Calculated properties

HSE06 ΔSCF on r²SCAN geometries predicts that a Zn atom (neighbours O at 1.97, 1.99, 2.01, 2.09 and 2.30 Å; nearest metal Ga at 2.95 Å; 2.18 Å from the defect) at interstitial H (charge +1; as a hydroxyl; nearest metals Zn at 2.2 Å, Zn at 2.4 Å, Zn at 2.7 Å, In at 2.7 Å and In at 2.9 Å) in InGaZnO4 in the amorphous phase (remark: not checked against measurements; a learned potential made the glass; without the cell's charged background, about 0.2 eV higher per unit of positive charge) has a core-electron binding energy shift ΔCEBE of Zn 2p from the Zn mean in the defect-free film of 0.10 eV.
LAK ΔSCF on r²SCAN geometries predicts that a Zn atom (with a share of the trapped electrons; neighbours O at 1.93, 1.95 and 2.08 Å; nearest metal Ga at 2.53 Å; 1.68 Å from the defect) at an O vacancy (charge 0; the missing O was bonded to 1 In, 1 Ga and 1 Zn; nearest metals Ga at 1.6 Å, Zn at 1.7 Å, In at 2.3 Å, In at 3.0 Å and Zn at 3.1 Å) in amorphous multicomponent oxide with In, Ga and Zn cations in a mole ratio of 4:2:3 (remark: not checked against measurements; a learned potential made the glass) has a core-electron binding energy shift ΔCEBE of Zn 2p from the Zn mean in the defect-free film of -0.20 eV.
r²SCAN ΔSCF gives a Zn atom (neighbours O at 1.84, 1.88 and 1.90 Å; nearest metal Zn at 2.79 Å; 2.88 Å from the defect) at interstitial H (charge +1; as a hydroxyl; nearest metals Zn at 2.3 Å, Ga at 2.5 Å, Zn at 2.5 Å, In at 2.6 Å and Zn at 2.9 Å) in amorphous multicomponent oxide with In, Ga and Zn cations in a mole ratio of 1:1:4 (remark: not checked against measurements; a learned potential made the glass; includes a lasting rearrangement of the glass; without the cell's charged background, about 0.2 eV higher per unit of positive charge) a core-electron binding energy shift ΔCEBE of Zn 2p from the Zn mean in the defect-free film of 0.84 eV.
LAK ΔSCF on r²SCAN geometries gives a Zn atom (neighbours O at 1.91, 1.98, 1.98 and 2.34 Å; nearest metal Zn at 3.05 Å) in amorphous multicomponent oxide with In, Ga and Zn cations in a mole ratio of 5:1:6 (quenched sample no. 2, free of defects) (remark: not checked against measurements; a learned potential made the glass) a core-electron binding energy shift ΔCEBE of Zn 2p from the Zn mean in the defect-free film of 0.37 eV.